We ran r2SCAN+rVV10 on FeN2 [Pnnm] and found that its density of states within about 0.2 eV of the Fermi energy is 0.531 states/eV per atom.

When a substitutional Al dopant (Al_Ag) in hcp silver [P6_3/mmc] (1 in 36) is calculated with TM (remark: doubtful), the density of states within about 0.4 eV of the Fermi energy is 0.257 states/eV per atom.

When the (010) surface plane of lead tin sulfide Pb2SnS3 [Pmmn] (12.4 Å film) is calculated with DFT (LDA), the ionisation energy is 4.6 eV.

When neutral Ti on the Ru site (Ti_Ru) (next to 2 Al and 6 Ti) in Ti-Ru-Rh-Al compound Ti2Ru3RhAl2 [Pmm2] (32-atom cell) is calculated with r2SCAN-L, the density of states within about 0.4 eV of the Fermi energy is 0.416 states/eV per atom.

When the (001) surface plane of Ca-Ni compound Ca2Ni [Cmcm] (6.0 Å film) is calculated with DFT-HSE06 (remark: doubtful: it includes the strain energy of another functional's geometry), the surface energy σ is 0.5 J/m^2.

We ran PET-OMat-S (machine-learned potential) on Sc6SbSe5 [C2/m] and found that its G_VRH is 36.14 GPa, its VRH-averaged elastic modulus E is 93.65 GPa, its ν_VRH is 0.295, its longitudinal acoustic velocity (polycrystalline average) is 4.949 km/s, its shear sound speed (polycrystalline) is 2.667 km/s and its Debye temperature from elastic wave velocities is 319.2 K.

We ran DFT-HSE06 on Ga5AlP4Sb2 [Pmm2] and found that its computed maximum gap around the Fermi energy is 1.051 eV and its computed energy separation between the highest filled and lowest empty states is 1.051 eV.

We ran PBEsol+DMFT on an Ag substitutional on vanadium (Ag_V) in 1T-vanadium disulfide [P-3m1] (1 in 9) and found that its largest lasting magnetic moment of any d shell in the paramagnetic regime is 0.550 μB and its largest unscreened (instantaneous) d-shell local moment is 1.870 μB.

When YB4 [P4/mbm] is calculated with DFT-r2SCAN, the lattice parameter a is 7.103 angstrom and the c-axis length is 4.019 angstrom. When it is measured, a = 7.12, c = 4.04 Å (UB4 type).

When a Si substitutional on P (Si_P) in AgIn3P2Se2 [P-4m2] (1 in 8) is calculated with DFT-HSE06 (remark: doubtful: it includes the strain energy of another functional's geometry), the energy of substitution is 2.0 eV.

We ran DFT-HSE06 on an Ir substitutional on Ru (Ir_Ru) in potassium ruthenium oxide KRuO3 [R-3m] (1 in 8) and found that its density of states within about 0.4 eV of the Fermi energy is 0.260 states/eV per atom.

We ran DFT-r2SCAN on S2Se2SnV [Pm] (remark: doubtful: it includes the strain energy of another functional's geometry) and found that its formation energy per atom is -0.6 eV per atom.

We ran DFT-HSE06 on a C substitutional on P (C_P) in AsBeGeP [I2_12_12_1] (1 in 16) (remark: doubtful: it includes the strain energy of another functional's geometry) and found that its energy of substitution is 3.0 eV.

When a neutral C-site vacancy (V_C) in cubic antiperovskite CFe3Zn (35-atom cell, from the pure elements) is calculated with SevenNet-0 (machine-learned potential), the formation energy is -0.4 eV.

We ran DFT-PBEsol on the (10-11) surface plane of Nb-Cr compound Nb6Cr7 [R-3m] (12.5 Å film) and found that its surface energy σ is 3.2 J/m^2.

We ran DFT-HSE06 on AlNOZn [Pca2_1] and found that its lattice parameter a is 5.485 angstrom, its lattice constant b is 6.323 angstrom, its c-axis length is 5.097 angstrom, its ρ is 4.598 g/cm3, its average nearest-neighbor distance is 1.869 angstrom and its separation of the closest pair of atoms is 1.822 angstrom.